Calculations on the V(P)–Si(Ga) pair in GaP (charge +1, spin 1/2, about Cs symmetry, nucleus: P with 4 Ga at 2.35 to 2.38 Å, 5.89 Å from the atom with the most spin, mean of 2 alike) with r²SCAN on HSE06 geometries (remark: this charge is never the stable one; the isotropic part lacks core polarization) yield a ³¹P isotropic hyperfine interaction a_iso of 89.3 MHz and a ³¹P anisotropic hyperfine coupling constant b (A∥ = a + 2b) of 14.6 MHz.